Simulation summary

We ran DFT-PBEsol on tetragonal Ca-Ga-In compound CaGaIn5 in #123 and found that its volume is 25.1 Å³ per atom.
We ran DFT-HSE06 on cubic TlRbHgTe (thallium rubidium mercury telluride) in #216 and found that its volume is 36.9 Å³ per atom.
When rhombohedral Rb2InSbI6 in #146 (at 1 GPa) is calculated with DFT-r2SCAN, the volume is 44.0 Å³ per atom.
We ran DFT-r2SCAN on InAl2BAs4 in Amm2 and found that its volume is 21.9 Å³ per atom.